Compound & Case & Method & Remark & Result \\
\hline
reaction Cu(hfac)(cod)* → Cu(cyclo[CH2CH2CHCHCH2CHCHCH])(hfac)* + H* on Al/Cu-terminated θ-CuAl2(101) & cod: 1,5-cyclooctadiene, hfac: hexafluoroacetylacetonate & RPBE//rev-vdW-DF2 & this method puts whole depositions too far uphill; a bond is so stretched that an adsorbate may be little more than its pieces & reaction energy for separately adsorbed reactants and products 0.46 eV \\
hydroxylated bixbyite Y2O3(111), with 3.1 bridging OH per nm² & etch step *Y + *OH + HF(g) + NH3(g) → *Y-F + H2O(g) + NH3(g) (HF turning OH into H2O, with NH3 as the proton's relay), 1.94 nm² cell & rev-vdW-DF2//r2SCAN+rVV10 & not checked against measurements & overall reaction energy, separated reactants to separated products -0.60 eV \\
amorphous SrTiO3 & reaction Sr-O + HF → Sr-F + H-O of one molecule with one Sr-O bond, at one 2.66 Å bond picked as typical, with the attacked Sr bonded to 6 O, and the leaving O to 1 Ti and 3 Sr at angles of 96°, 98° and 107° to the bond & r2SCAN+rVV10 & this method missed its lab check on reaction energies; a learned potential made the glass; other bonds change too; the search is unsure in glasses with a metal; the molecule falls apart with no barrier & ΔE$_{rxn}$ (vs. free molecule + empty glass, negative = favourable) -1.08 eV \\
(01-12) surface of GaF$_{3}$ with one extra GaF$_{3}$ unit & ligand transfer F* + HCl → Cl* + HF, which hands Cl to the added Ga atom (originally bonded to 6 F), 2.01 nm² cell & ωB97M-V//r2SCAN+rVV10 & not checked against measurements; a surface atom is also pulled from its site; the product has a lower form & overall reaction energy, separated reactants to separated products 0.04 eV; energy of the desorbed gaseous product relative to its adsorbed state 1.32 eV \\
amorphous Si2N2O with 1.7 NH2, 3.4 OH and 3.4 NH per nm² & reaction NH2* + MeOH → OMe* + NH3 (surface group's replacement), 1.18 nm² cell & HSE06-D3(BJ)//r2SCAN+rVV10 & not checked against measurements; its edge-sharing tetrahedra may be unusually reactive; one patch of a glass that a learned potential made & overall reaction energy ΔE (isolated reactants → isolated products) -0.33 eV; ΔE (separated reactants → adsorbed products, before desorption) -0.65 eV; energy change on desorption of the product molecule (adsorbed → gas) 0.32 eV \\
Ni(C$_{2}$H$_{5}$)Cl* → NiCl* + C$_{2}$H$_{5}$* on Al-terminated NiAl(100) & - & r2SCAN+rVV10//rev-vdW-DF2 & this method puts whole depositions too far uphill & reaction energy for separately adsorbed reactants and products -0.04 eV \\
reaction AlCpCl2* → AlCl2* + (Cp)* on Al-terminated Ni2Al3(10-11) & - & optB88-vdW//rev-vdW-DF2 & this method puts whole depositions too far uphill & reaction energy for separately adsorbed reactants and products -0.29 eV \\
sixfold-coordinated site on the α-AlF$_{3}$ (01-12) surface & ligand transfer F* + TiCl4 → Cl* + TiFCl3, which hands Cl to a top Al atom (originally bonded to 6 F; already with 1 Cl in place of as many F), 1.92 nm² cell & HSE06-D3(BJ)//r2SCAN+rVV10 & not checked against measurements; the ligand ends on another atom & overall reaction energy, separated reactants to separated products 0.10 eV \\
SiH$_{3}$I(a) → SiH$_{2}$I(a) + H(a) on CoSi$_{2}$(110)-Co/Si & - & rev-vdW-DF2 & not checked against measurements & reaction energy for separately adsorbed reactants and products -0.11 eV \\
the reaction SiH2Cl2* → SiH2Cl* + Cl* on Ru/Si-terminated CsCl-type RuSi(110) precovered with 16.5 Ru per nm² & 0.97 nm² cell & rev-vdW-DF2 & not checked against measurements; the program warned about an electronic state; an adsorbed state may be short-lived; it may split as it lands; the surface itself rearranges & reaction energy for separately adsorbed reactants and products -2.17 eV \\
non-crystalline Hf$_{2}$Si$_{2}$O$_{5}$N$_{2}$ & reaction Hf-O + HBr → Hf-Br + H-O of one molecule with one Hf-O bond, at one 2.02 Å bond picked for a low transition state, with the attacked Hf bonded to 3 O and 2 N, and the leaving O to 1 Si and 1 Hf at an angle of 104° to the bond & r2SCAN on r2SCAN+rVV10 geometries & the same calculation in r2SCAN+rVV10 missed its lab check on reaction energies; a learned potential made the glass; the search is unsure in glasses with a metal; the attacked bond doesn't fully break & ΔE$_{rxn}$ (vs. free molecule + empty glass, negative = favourable) 0.54 eV \\
reaction Rh(CH2CHCH2)(CO)* → Rh(CH2CHCH2)* + CO* on Si-terminated MnP-type RhSi(011) (axes b < a < c) precovered with 6.3 Cl per nm² & 1.58 nm² cell & r2SCAN+rVV10//rev-vdW-DF2 & this method puts whole depositions too far uphill & reaction energy for separately adsorbed reactants and products -0.09 eV \\
the reaction SiI2CH3* → SiICH3* + I* on Si/Ti-terminated C54-TiSi2(131) (axes a < b < c) & - & optB88-vdW//rev-vdW-DF2 & not checked against measurements & reaction energy for separately adsorbed reactants and products -0.31 eV \\
(101) face of α-cristobalite (SiO$_{2}$) bearing 4.9 single silanols (≡Si–OH) per square nanometre & reaction O-Sc(C5H5)2* + H2O → O-Sc(C5H5)(OH)* + CpH (co-reactant's ligand exchange; following O-H* + ScCp3 → O-Sc(C5H5)2* + CpH; the grafted Sc is bonded to one O and one OH of the surface), 1.63 nm² cell & HSE06-D3(BJ)//r2SCAN+rVV10 & not checked against measurements & overall reaction energy ΔE (isolated reactants → isolated products) 0.26 eV; overall reaction energy at the most favourable site found (isolated reactants → isolated products) -0.46 eV; ΔE (separated reactants → adsorbed products, before desorption) -0.47 eV; energy change on desorption of the product molecule (adsorbed → gas) 0.73 eV \\
amorphous GeS2 & reaction S-S + NH3 → S-NH2 + H-S of one molecule with one S-S bond, mean over 3 typical bonds & rev-vdW-DF2 on r2SCAN+rVV10 geometries & the same calculation in r2SCAN+rVV10 missed its lab check on reaction energies; a learned potential made the glass; many such bonds gave no path; at some sites it includes a lasting rearrangement of the glass & ΔE$_{rxn}$ (vs. free molecule + empty glass, negative = favourable) 0.38 eV \\
elementary step Ta(CH$_{3}$O)$_{5}$(NH$_{2}$)* → Ta(CH$_{3}$O)$_{5}$(NH)* + H* on the N-terminated (10-11) surface of ε-phase TaN & - & r2SCAN+rVV10//rev-vdW-DF2 & this method puts whole depositions too far uphill & reaction energy for separately adsorbed reactants and products -1.77 eV \\
reaction W(C6H6)2* → W(cyclo[CCHCHCHCHCH])(C6H6)* + H* on W(110) & - & RPBE//rev-vdW-DF2 & this method puts whole depositions too far uphill; an adsorbate's ring lies on the surface, and has nearly left its metal & reaction energy for separately adsorbed reactants and products -3.76 eV \\
hydroxylated α-Al2O3(0001), with 15.3 bridging OH per nm² & reaction O-H* + O-Zn(OH)* → (O)2Zn* + H2O (condensation; following O-H* + ZnMe2 → O-ZnMe* + CH4 and then O-ZnMe* + H2O → O-Zn(OH)* + CH4; the grafted Zn is bonded to one O and two OH of the surface), 1.37 nm² cell & r2SCAN+rVV10 & not checked against measurements & reaction energy to the separated products 2.34 eV; reaction energy to separated products at the most favourable site found 1.06 eV; ΔE$_{r}$ to the adsorbed state, before desorption 0.95 eV; energy change on desorption of the product molecule (adsorbed → gas) 1.39 eV \\
O$_{2}$* splitting into 2 O* on Rh(111) precovered with 1.9 MeCp per nm² & 1.57 nm² cell & optB88-vdW//rev-vdW-DF2 & not checked against measurements & reaction energy for separately adsorbed reactants and products -2.49 eV \\
otherwise clean Si$_{0.5}$Ge$_{0.5}$(001)(2×1) of an unrelaxed epilayer lattice-locked to silicon, −2.0% biaxial strain & reaction SnH2* → SnH* + H* (decomposition of an adsorbed fragment; the group's H moves to a surface Ge atom that is bonded to its site) bridging neighbouring atoms of two dimers in one row (Si and Si), 2.36 nm² cell & RPBE//r2SCAN+rVV10 & not checked against measurements; a state with two lone dangling bonds may have a lower, spin-polarized form; one random arrangement of the alloy & reaction energy -0.12 eV \\
amorphous SiBCN with 8% H (modelled as Si28B24N54C8H10) & reaction B-C + CH3OH → B-OCH3 + H-C of one molecule with one B-C bond, at one 1.53 Å bond picked for a low transition state, with the attacked B bonded to 2 N and 1 C, and the leaving C to 2 B and 2 Si at angles of 86°, 113° and 129° to the bond & PBE0-D3(BJ) on r2SCAN+rVV10 geometries & the same calculation in r2SCAN+rVV10 missed its lab check on reaction energies; the glass is a bond-switching model; this glass's gap and easiest reactions may be those of defects & ΔE$_{rxn}$ (vs. free molecule + empty glass, negative = favourable) -0.40 eV \\
otherwise unpassivated Ge(001)-(2×1) & reaction F* + H* → HF(g) (recombinative desorption) at the two atoms of one dimer (Ge-F and Sn-H), 2.56 nm² cell & rev-vdW-DF2//r2SCAN+rVV10 & not checked against measurements & reaction energy to the separated products 0.88 eV; energy of reaction to the adsorbed products (desorption not included) 0.72 eV; energy needed to release the adsorbed product into the gas phase 0.16 eV \\
reaction Mo(CH2CHCH2)Cp(CO)2* + O* → Mo(cyclo[CCHCHCHCH])(CH2CHCH2)(CO)2* + OH* on Mo(111) & - & rev-vdW-DF2 & this method puts whole depositions too far uphill & reaction energy for separately adsorbed reactants and products 0.54 eV \\
CH$_{3}$F(a) → CH$_{3}$(a) + F(a) on HfN(100)-Hf/N & - & optB88-vdW//rev-vdW-DF2 & not checked against measurements & reaction energy for separately adsorbed reactants and products -3.26 eV \\